Computed values

optB88-vdW//rev-vdW-DF2 predicts that the reaction SiH3N(CH3)2* → N(CH3)2* + SiH3* on Ru/Si-terminated CsCl-type RuSi(110) precovered with 12.3 F per nm² (0.97 nm² cell) (remark: the same calculation in rev-vdW-DF2 missed its lab check on clean surfaces' barriers; the surface itself rearranges; the layer rearranges into a lower form than its reference; an adsorbed state may be short-lived; it may split as it lands; the layer has a lower arrangement that the search missed; counts from the reactant's rearranged layer; the top may be too high, as its layer is in a higher form than the reactant's; may include a further rebuilding of the surface; only an estimate, as no saddle converged) has an energy barrier for the surface reaction from the adsorbed initial state of 6.14 eV.
LAK on r²SCAN geometries gives an O atom (bonded to 1 In and 3 Zn; 3.41 Å from the defect) at an O vacancy holding one H (charge +1; as H on metal; the missing O was bonded to 2 In and 2 Zn; nearest metals Zn at 2.0 Å, In at 2.1 Å, In at 2.4 Å, Zn at 2.5 Å and Zn at 3.5 Å) in amorphous indium gallium zinc oxide with an atomic ratio of In:Ga:Zn = 2:1:3 (remark: such values missed their lab check; a learned potential made the glass) a nuclear quadrupole coupling constant C_Q of ¹⁷O of 1.56 MHz.
r²SCAN+rVV10 gives a surface Zn atom (bonded to 3 O, and to I of the adsorbate; level with the adsorbate-free surface's top heavy atom) beside reacted SiH2I2 (split into H2ISi (on O and Zn) and I (on Zn)) on clean wurtzite ZnO(10-10) (areal coverage of 0.75 per square nanometer) (remark: other products may be lower) a min. Zn-O bond distance of 1.89 Å, a length of the longest zinc–oxygen bond of 2.00 Å and a Zn–I(ads) bond length of 2.82 Å.
DFT (r2SCAN) predicts that Mg solute atom in the Σ9 (114)/[1-10] symmetric tilt GB of face-centred cubic Rh (one segregated atom for every 1.23 nm² of boundary) (remark: only its sign was checked against measurements; the host has moments that may be an artifact; the fracture surfaces are metastable) has a Rice-Wang embrittlement energy per solute atom, signed negative for embrittlers and positive for cohesion enhancers, solute at its lowest-energy site on either fracture surface of -0.35 eV and a change in work of separation per area, solute in the most favourable surface site on either side of the fracture of -0.05 J/m^2.
rev-vdW-DF2 predicts that the HCl* → Cl* + H* step on Si-terminated TaSi2(10-12) carrying a preadsorbed silicon density of 5.9 per nm² (lateral cell area: 1.53 nm²) (remark: this method missed its lab check on clean surfaces' barriers; the search may have missed a lower arrangement of the layer) has an energy barrier for the surface reaction from the adsorbed initial state of 0.09 eV, an E_a,rev (from separately adsorbed products) of 1.29 eV, a transition-state energy relative to the gas-phase reactant of -0.19 eV and a change in transition-state energy from the clean surface, with both energies relative to the gas of -0.04 eV.
r²SCAN+rVV10 gives the etch step (*C)3SiH + H2O2(g) → (*C)2SiH(OH) + *C(OH) (H2O2 breaking the Si-C back bond) on H-terminated 4H-SiC(0001) (one H per surface Si atom) (0.98 nm² slab model) (remark: this method missed its lab check on barriers; a higher saddle may lie on the way; a lower path may exist; a structure isn't fully relaxed; on the hexagonally stacked one of this polytype's two terraces; other bonds change too; the saddle covers only part of the step; the saddle may be that of another motion) a ΔE‡ from an intermediate of 5.44 eV, a ΔE_TS vs. isolated reactants of 0.90 eV and a reverse activation barrier measured from an intermediate state of 5.74 eV.
PBEsol on r²SCAN+rVV10 geometries predicts that a freestanding (111)-oriented monoclinic HfO2 (P21/c) thin film with a thickness of 6 cation layers (no adsorbates, 1 Al substituting for Hf and 1 H_i per 49 Å² supercell, dopants in the second cation plane) (remark: the same calculation in r2SCAN+rVV10 missed its lab check) has an energy of segregation from the centre of the film (negative if exothermic) of -0.157 eV per Al.
r²SCAN+rVV10 gives the reaction Ge-S + NH3 → Ge-NH2 + H-S of one molecule with one Ge-S bond in amorphous-phase GeS2 (local geometry of one site selected for a low transition state: Ge–S 2.15 Å, Ge–S–Ge 105°, 3 S nearest neighbours at the attacked Ge, 2 Ge at the leaving S) (remark: not checked against measurements; a learned potential made the glass) an initial-state energy (molecule next to the bond) referenced to the free gas and the bare glass of -1.96 eV.
rev-vdW-DF2 predicts that the TiSi2(111) surface reaction SiHCl3* → SiHCl2* + Cl* (C54 structure, Si-terminated slab, 5.9 at./nm² of preadsorbed I) (lateral cell area: 1.36 nm²) (remark: this method missed its lab check on clean surfaces' barriers; the surface itself rearranges; an adsorbed state may be short-lived; the layer has a lower arrangement that the search missed; only an estimate, as no saddle converged) has an E_a,rev (from separately adsorbed products) of 1.55 eV.
hybrid DFT (HSE06) gives an Al vacancy near the interface of SiO2 on polar Al0.25Ga0.75N surfaces (site 5.8 Å inside Al0.25Ga0.75N from interface 1, where the metal face (0001) of Al0.25Ga0.75N meets SiO2, with 4 N nearest neighbours) (remark: one site in one model; a metastable level; a broken-symmetry spin state; this method missed its lab check) a +1/0 CTL relative to the Al0.25Ga0.75N VBM of 0.90 eV, a trap level (+1/0) below E_C of Al0.25Ga0.75N of 2.82 eV, a +1/0 trap level above the valence band edge of amorphous SiO2 of 1.80 eV and a depth of the (+1/0) defect level below the conduction band edge of amorphous SiO2 of 5.67 eV.
ωB97M-V//ωB97X-D3(BJ) gives the protolytic elimination of CH4 from SiCl(CH3)3 + PH3 to form CH3SiCl(CH3)PH2 in the gas phase a ΔH_rxn at 298 K of -11.6 kJ mol⁻¹, a reaction free energy ΔG at 100 °C and 1 bar of -11.1 kJ mol⁻¹, a reaction free energy ΔG at 200 °C and 1 bar of -10.8 kJ mol⁻¹, a reaction free energy ΔG at 300 °C and 1 bar of -10.6 kJ mol⁻¹ and a reaction free energy ΔG at 400 °C and 1 bar of -10.3 kJ mol⁻¹.
CCSD(T) with measured sublimation enthalpies and rev-vdW-DF2's formation energy of the solid gives the reaction Sc(N(CH3)2)3(g) + SiH4(g) → ScSi(s) + 3 CH3NCH2(g) + 7/2 H2(g) a reaction enthalpy ΔH at T = 298 K of 2.19 eV.
r²SCAN on r²SCAN+rVV10 geometries gives the reaction W-O + HBr → W-Br + H-O of one molecule with one W-O bond in amorphous-phase WO3 (at one 1.7 Å bond picked for a low transition state, with the attacked W bonded to 5 O, and the leaving O to 1 W) (remark: barely checked against measurements; a learned potential made the glass; its cells are open ones, with large voids; probably about 0.2 eV too low, to judge by coupled cluster on molecules; the search is unsure in glasses with a metal; the attacked bond doesn't fully break) a relative TS energy ΔE_TS (w.r.t. the gas-phase reactant and guest-free glass) of 0.02 eV and an activation energy E_a from the lowest-energy pre-reaction state at the bond of 0.27 eV.
RPBE predicts that one adsorbed Mn atom on a (0001)-oriented Ti substrate compressed by 1.5% along both in-plane directions (remark: the same calculation in r2SCAN+rVV10 missed its lab check on metal adatoms; the adatom is metastable, as it's lower once it enters or rearranges the surface; functionals disagree on its spin) has an E_ad, free-atom reference (negative for exothermic adsorption) of -2.833 eV.
r²SCAN-D4/SMD//B3LYP-D4 predicts that Si-Si bond oxidation in an aqueous medium with HO2⁻ as the oxidant (silicon represented by a Si(SiH3)F2-SiH3 cluster) (stepwise oxidative pathway, 1 M etchant, 6 added explicit waters) (remark: this method missed its lab check) has a reactant-complex free energy at 25 °C, referenced to the free reactants of 14.0 kJ mol⁻¹, a free-energy difference at 25 °C (first intermediate, an adduct, minus separated reactants) of 5.7 kJ mol⁻¹, a ΔG of TS2 vs. separated reactants (H transfer, 25 °C) of 2.4 kJ mol⁻¹, a G(INT2, adduct) − G(separated reactants) at 25 °C of -37.7 kJ mol⁻¹, a Gibbs free energy of TS3 relative to separated reactants, Si-O formation with Si-Si and O-O cleavage and H transfer, at 25 °C of -43.9 kJ mol⁻¹ and a Gibbs free energy change from the separated reactants to the product complex at 25 °C of -577.6 kJ mol⁻¹.
r²SCAN + T-matrix and Boltzmann transport predicts that Rh replacing Si in β-Si3N4 (defects of charge +1, no scattering by free electrons or holes, mean over crystal directions) (remark: this method missed its lab check on dopants that give free carriers; the defect's scattering is probably a little low; may not be converged in the phonon mesh; this method makes the pure crystal's conductivity far too high; a defect's relative effect may be much too large) has a number density of defects degrading the 300 K lattice thermal conductivity by 10% of 1.8e+18 cm⁻³ and a number density of defects degrading the 300 K lattice thermal conductivity by 50% of 3e+19 cm⁻³.
r²SCAN+rVV10 predicts that a neutral Al atom on In's site in clean (110)-oriented InP surface (lateral cell area of 1.47 nm²) (remark: this method missed its lab check) has a ΔE_seg from layer 6 to the surface layer, negative when the atom prefers the surface layer of 0.28 eV, a segregation energy from the sixth atomic layer to the second atomic layer, negative if favourable of -0.03 eV, a 6th-to-3rd-layer segregation energy, negative when segregation is favoured of 0.00 eV and a ΔE_seg (L6 → L4), <0 favourable of -0.01 eV.
rev-vdW-DF2 predicts that a bilayer of GaSe-type Ga2SeTe (Te-Ga-Ga-Se from the bottom) on SnSe2 sliding from AbC AbbA to AbC BccB stacking (sites lettered from the bottom, anions in capitals, strained to a common lattice) (remark: not checked against measurements; rough, as the gap is nearly or fully closed; sensitive to the choice of valence shells) has an interlayer binding energy (in AbC AbbA stacking) of 18.34 meV/Å², an energy barrier to sliding out of AbC AbbA stacking of 25.21 meV per unit cell, a sliding barrier per area out of AbC AbbA stacking of 1.922 meV/Å², a sliding energy barrier per cell from AbC BccB stacking of 16.67 meV per unit cell and a peak interlayer shear stress (out of AbC AbbA stacking) of 407 MPa.
ωB97M-V/SMD//B3LYP-D4 gives transition state 2 of the AlCl2(H2O)-AsH2 + OH⁻ reaction in aqueous solution (Al–As scission, cluster model of AlAs) (3 further explicit waters, etchant at 1 mol/L, hydrolysis; at this point: H transfer) a partial charge on the central Al from IAO population analysis of 1.25 e and a q_IAO(leaving As) of -0.50 e.
DFT-PBEsol gives rock salt GaN with Mg on 25% of the cation sites and Mo on 8.33% of the cation sites (stress-free, one quasi-random Ga32Mg12Mo4N48 cell) (remark: the same calculation in r2SCAN+rVV10 missed its lab check) an E − E_wz of 376.9 meV per formula unit.
r²SCAN+rVV10 gives a C atom (bonded to 3 H and Al; C-Al 1.95 Å) of intact adsorbed AlMe3 on clean monoclinic HfO2(001) surface (areal coverage of 0.95 per square nanometer) (remark: the surface is metastable, as it has a lower form; at best metastable, as a reacted form is lower) a min. C-H bond distance of 1.09 Å, a length of the longest carbon–hydrogen bond of 1.10 Å and a vertical position with respect to the top non-H surface atom prior to adsorption of 3.0 Å.
hybrid DFT (HSE06) predicts that interstitial H near the interface of amorphous La2O3 on amorphous HfO2 (6.3 Å into the amorphous La2O3 from interface 2, bonded to 1 O at charge +1, bonded to 4 La at charge -1) (remark: one site in one model; its depth differs with its charge; this method missed its lab check; includes rebonding) has a configuration-coordinate difference ΔQ between the +1 and -1 charge states of 16.3 amu^½ Å.
DD-PBE0 on HSE06 geometries gives a Ga-site vacancy complexed with H in an interstitial position in GaP (charge -1, spin 1/2, about Cs symmetry, nucleus: Ga with 4 P at 2.35 to 2.38 Å, 2.35 Å from the atom with the most spin) (remark: the isotropic part lacks core polarization) an isotropic hyperfine parameter a(⁶⁹Ga) of -44.7 MHz and an anisotropic part (A∥ − a_iso)/2 of the ⁶⁹Ga hyperfine interaction of -1.32 MHz.
hybrid DFT (HSE06) gives N replacing O complexed with Zr replacing La in A-La2O3 (q = +1, S = 1/2, 6-fold coordinated O site with a mean La–O distance of 2.73 Å, approximate C1 symmetry) (remark: this charge is never the stable one) a total net spin on lanthanum atoms of 0.05 electrons, a total net spin on nitrogen atoms of 0.85 electrons, a total net spin on oxygen atoms of 0.11 electrons and a total net spin on zirconium atoms of -0.01 electrons.
DFT (r2SCAN) gives diffusion of the interstitial F along the (112)[1-10] symmetric tilt grain boundary in C11b MoSi2 (remark: not checked against measurements; some host atoms leave their sites in the lowest form) a migration barrier along [1-10] of 1.56 eV.
DFT-PBEsol predicts that an isolated Co adatom on graphene under 3% biaxial tensile strain (remark: the same calculation in r2SCAN+rVV10 missed its lab check on barriers) has a minimum activation energy for surface diffusion by hopping of 0.740 eV.
DFT (r2SCAN) predicts that an In atom (with a share of the trapped electrons; neighbours O at 2.06, 2.06, 2.15 and 2.41 Å; nearest metal In at 2.83 Å; 4.22 Å from the defect) at interstitial H (charge -1; as a hydroxyl; nearest metals In at 2.6 Å, In at 3.0 Å, In at 3.0 Å, In at 3.3 Å and In at 3.3 Å) in indium zinc oxide (amorphous, 5 In per 1 Zn) (remark: not checked against measurements; a learned potential made the glass; the structure isn't a minimum in HSE06; it may ionize in a larger cell; metals trap two of the electrons, and in HSE06 such forms are almost never as stable as charge +1; includes a lasting rearrangement of the glass; without the cell's charged background, about 0.2 eV higher per unit of positive charge; with the core hole its sign may differ) has an In 1s binding energy shift in the initial-state approximation, relative to the In mean in the pristine film of 0.18 eV and an initial-state contribution to the In 1s binding energy shift, referenced to the same atom with no defect present of 0.16 eV.
hybrid DFT (HSE06) predicts that Y replacing In in bixbyite In2O3 [Ia-3, No. 206] (In site, CN = 6 (O), d_avg = 2.19 Å, M = 1 μB (q = +1), 0 μB (q = 0)) (remark: from an extrapolated curve; such values missed their lab check) has a Franck–Condon energy E_FC in final charge state +1, from the ground-state geometry of initial charge state 0 of 0.82 eV and a Huang–Rhys S of the final charge state +1 after a vertical transition at the geometry of charge state 0 of 28.
DFT (r2SCAN) gives interstitial O in MgO [Fm-3m] (charge -2, Td symmetry) a mean separation of the defect's oxygen atom from 4 neighbouring magnesium atoms of 1.832 Å and a total spin magnetic moment of 0 μ_B.
RPBE on r²SCAN geometries gives interstitial Ge in HfN [Fm-3m] (remark: not checked against measurements; it pushes an atom of N off its site) a heat of solution of Ge from bulk germanium of 8.19 eV.
HSE06 ΔSCF on r²SCAN+rVV10 geometries gives an N atom (in C4H13N2Si; bonded to 2 C and Si, and to Zr of the surface) of the adsorbed product of the step O-H* + SiH(NMe2)3 → O-SiH(NMe2)2* + HNMe2 on hydroxylated m-ZrO2(-111) at a bridging OH coverage of 4.5 nm⁻² (areal coverage of 0.75 per square nanometer) (remark: not checked against measurements; the product may have lower forms) a N 1s core-level shift (CLS) referenced to N with 2 C and one Si as bonded neighbors in the free tris(dimethylamino)silane (3DMAS) molecule of 0.08 eV.
r²SCAN ΔSCF on r²SCAN+rVV10 geometries gives an O atom (in CH3AlClO3; bonded to 2 O) of the adsorbed product of the step O-AlMeCl* + O3 → O-AlCl(CH2-OOOH)* (earlier: AlMe2Cl monomer binds at O-H and loses Me as CH4) on (101) face of alpha-cristobalite SiO2 carrying 4.9 hydroxyls per square nanometre as single silanols (areal coverage of 0.61 per square nanometer) (remark: not checked against measurements; the product may have lower forms) an initial-state part of the O 1s shift (relative to O bonded to 2 O in gaseous O3) of -4.16 eV.